Calculated properties

formula; case; functional; remark; result
splitting of chemisorbed SiHI₂ into adsorbed SiI₂ and a hydrogen adatom on Si-terminated NiSi₂(111); -; RPBE//rev-vdW-DF2; a reactant or product has no intact minimum; E_TS − E_IS, with the adsorbed reactant as initial state 0.66 eV
dissociation of adsorbed cyclo[CH(SiCl₃)CHCHCHCH] into adsorbed Cp and SiCl₃ on the Si-terminated TiSi(210) surface (lattice parameters b < c < a); -; r²SCAN+rVV10//rev-vdW-DF2; the same calculation in rev-vdW-DF2 missed its lab check; "E_TS − E_IS, with the adsorbed reactant as initial state 0.92 eV; TS energy vs. gas-phase reactant -0.11 eV"
NHN* dissociation to NH* + N* at the (110) surface of molybdenum; -; optB88-vdW//rev-vdW-DF2; the same calculation in rev-vdW-DF2 missed its lab check; E_TS − E_IS, with the adsorbed reactant as initial state 0.29 eV
the reaction Rh(cyclo[C(CHCH3)CHCHCHCH])* → Rh* + cyclo[C(CHCH3)CHCHCHCH]* on Rh(111); -; optB88-vdW//rev-vdW-DF2; the same calculation in rev-vdW-DF2 missed its lab check; E_TS − E_IS, with the adsorbed reactant as initial state 0.29 eV
dissociation of adsorbed CHCHC into adsorbed CHC and CH on the Si-terminated TaSi₂(101̄2) surface; -; RPBE//rev-vdW-DF2; "the surface itself rearranges; a much lower path may exist"; E_TS − E_IS, with the adsorbed reactant as initial state 1.83 eV
decomposition of chemisorbed or physisorbed C₂H₂ to surface-bound CHC and H on Co/Si-terminated CoSi(100); -; rev-vdW-DF2; this method missed its lab check; "E_TS − E_IS, with the adsorbed reactant as initial state 0.79 eV; TS energy vs. gas-phase reactant -1.28 eV"
the reaction Ru(PF3)5* → Ru(PF3)4* + PF3* on Ru(0001); -; RPBE//rev-vdW-DF2; "the saddle is mainly another motion than the bond's breaking; the reactant is unbound in this method, so this means little"; E_TS − E_IS, with the adsorbed reactant as initial state 1.64 eV
Al(C₂H₅)₂Cl* → Al(C₂H₅)Cl* + C₂H₅* on Al/Rh-terminated RhAl(110); -; optB88-vdW//rev-vdW-DF2; the same calculation in rev-vdW-DF2 missed its lab check; "E_TS − E_IS, with the adsorbed reactant as initial state 0.34 eV; TS energy vs. gas-phase reactant -1.43 eV"
the reaction CH3CH2CH2CH3* → CH3CH2CH2CH2* + H* on N/Ti-terminated TiN(100); -; RPBE//rev-vdW-DF2; the reactant is unbound in this method, so this means little; E_TS − E_IS, with the adsorbed reactant as initial state 1.73 eV
dissociation of adsorbed N₂ into 2 N adatoms on Ir(111) with NH preadsorbed at 7.8 nm⁻²; slab area 1.03 × 10⁻¹⁴ cm² per cell; r²SCAN+rVV10//rev-vdW-DF2; "the same calculation in rev-vdW-DF2 missed its lab check on clean surfaces' barriers; the layer rearranges into a higher form than its reference, and a lower one may exist"; "E_TS − E_IS, with the adsorbed reactant as initial state 3.66 eV; transition-state energy relative to the separately adsorbed products 2.08 eV; TS energy vs. gas-phase reactant 3.06 eV; ΔE_TS relative to the clean surface (gas-phase reference for both) 1.26 eV"
reaction Ru(chd)(CO)2* → Ru(chd)(CO)* + CO* on Ru/Si-terminated CsCl-type RuSi(110); chd: 1,3-cyclohexadiene; optB88-vdW//rev-vdW-DF2; the same calculation in rev-vdW-DF2 missed its lab check; E_TS − E_IS, with the adsorbed reactant as initial state 0.12 eV
reaction CH₂CCH* → CH₂* + CHC* on Si-terminated MnP-type RhSi(011) (axes b < a < c); -; rev-vdW-DF2; this method missed its lab check; E_TS − E_IS, with the adsorbed reactant as initial state 1.57 eV
the reaction cyclo[CH(SiCl3)CHCHCHCH]* → (Cp)* + SiCl3* on Si-terminated PtSi(011) (axes b < a < c); -; RPBE//rev-vdW-DF2; only an estimate, as no saddle converged; "E_TS − E_IS, with the adsorbed reactant as initial state 2.38 eV; TS energy vs. gas-phase reactant 1.45 eV"
decomposition of chemisorbed or physisorbed CH₃CHNCH₃ to surface-bound CH₃CNCH₃ and H on Ni/Si-terminated NiSi(111); -; r²SCAN+rVV10//rev-vdW-DF2; the same calculation in rev-vdW-DF2 missed its lab check; "E_TS − E_IS, with the adsorbed reactant as initial state 0.66 eV; TS energy vs. gas-phase reactant -1.86 eV"
decomposition of CH₂NH* into CH₂N* and H* over the Mo/Si-terminated (110) facet of MoSi₂ in its tetragonal phase; -; RPBE//rev-vdW-DF2; -; "E_TS − E_IS, with the adsorbed reactant as initial state 1.38 eV; TS energy vs. gas-phase reactant 0.15 eV"
decomposition of adsorbed SiH₄ to adsorbed SiH₃ and adsorbed H on silicon-terminated CoSi₂(111) with 16.1 preadsorbed silicon atoms per square nanometer; slab area 1.12 × 10⁻¹⁴ cm² per cell; r²SCAN+rVV10//rev-vdW-DF2; the same calculation in rev-vdW-DF2 missed its lab check on clean surfaces' barriers; "E_TS − E_IS, with the adsorbed reactant as initial state 0.54 eV; transition-state energy relative to the separately adsorbed products 1.68 eV; TS energy vs. gas-phase reactant 0.34 eV"
reaction AlH2(dmap)* → AlH(dmap)* + H* on Cu(111); dmap: 1-dimethylamino-2-propoxide; rev-vdW-DF2; this method missed its lab check; "E_TS − E_IS, with the adsorbed reactant as initial state 0.02 eV; TS energy vs. gas-phase reactant -1.62 eV"
the reaction CH3CH(CH3)NCCHNC(CH)CH3* → CH3CH(CH3)NCCHNC(C)CH3* + H* on Al/Co-terminated CoAl(110); -; r²SCAN+rVV10//rev-vdW-DF2; "the same calculation in rev-vdW-DF2 missed its lab check; the program warned about an electronic state; the slab's lower magnetic state isn't used"; E_TS − E_IS, with the adsorbed reactant as initial state 0.77 eV
decomposition of adsorbed CH₃CH₂CH₂ to adsorbed CH₃CH₂CH and adsorbed H on silicon-terminated HfSi(210) (indexed with b < c < a); -; RPBE//rev-vdW-DF2; -; E_TS − E_IS, with the adsorbed reactant as initial state 0.91 eV
splitting of chemisorbed C₂H₅ into adsorbed CH₃CH and a hydrogen adatom on Si-terminated WSi₂(112) with the tetragonal structure; -; rev-vdW-DF2; "this method missed its lab check; the barrier may be too low, as DFT didn't follow the whole path"; E_TS − E_IS, with the adsorbed reactant as initial state 1.53 eV
the reaction SiH3Cl* → SiH3* + Cl* on W(110); -; rev-vdW-DF2; "this method missed its lab check; it probably has a faster way to split; only an estimate, as no saddle converged"; "E_TS − E_IS, with the adsorbed reactant as initial state 0.24 eV; TS energy vs. gas-phase reactant -2.50 eV"
the reaction cyclo[CH2CH2CH2CH2CH]* → cyclo[CH2CH2CH2CHCH]* + H* on Si-terminated NbSi2(10-12); -; RPBE//rev-vdW-DF2; -; E_TS − E_IS, with the adsorbed reactant as initial state 1.23 eV
the reaction Si2Cl6* → SiCl2SiCl3* + Cl* on Si-terminated C49-TiSi2(021) (axes a < c < b); -; RPBE//rev-vdW-DF2; the reactant is unbound in this method, so this means little; E_TS − E_IS, with the adsorbed reactant as initial state 0.90 eV
surface decomposition of AlHI₂* to AlHI* + I* on the Al termination of θ-CuAl₂(001); -; RPBE//rev-vdW-DF2; the top lies below the separated reactants or products; "E_TS − E_IS, with the adsorbed reactant as initial state 0.06 eV; TS energy vs. gas-phase reactant -1.20 eV"